DFT results

Crystal, Symmetry, Case, Functional, Remark, Result, expt.
SnPbS2, Amm2, +2% biaxial strain in the (001) plane, HSE06, "doubtful: the k-points may have missed a band edge, or a crossing of bands", computed bandgap 1.39 eV, unstrained SnPbS2 (Pnma): optical gap 1.05 eV
Ni6HfSb, P4/mmm, -, PBEsol, -, electronic density of states near the Fermi level (within about 0.2 eV) 0.474 states/eV per atom, -